Simulation summary

We ran DFT (r2SCAN) on InGaAsP in Pmn21 and found that its computed bandgap energy is 1.03 eV.